[optPBE-vdW] LiBSiO4 (I-4): formation energy = -2.74 eV/atom
[optB86b-vdW] In2AlSb3 (C2221) (remark: doubtful: it includes the strain energy of another functional's geometry): formation energy = -0.09 eV/atom
[PBEsol] Ca2YS3 (P-3m1): formation energy = -2.20 eV/atom
[LDA] MoFe2InN (P4/mmm) (remark: doubtful: it includes the strain energy of another functional's geometry): formation energy = -0.29 eV/atom
[r2SCAN+rVV10] Y3Pt2Zn (P4/mmm): formation energy = -0.99 eV/atom
[SCAN] CsMg2Cd2As3 (P4mm): formation energy = -0.56 eV/atom
[PBEsol] scandium orthoniobate (C2/c): formation energy = -3.17 eV/atom
[PET-OMAD-S (machine-learned potential)] Al5N2As3 (Cm): formation energy = -0.62 eV/atom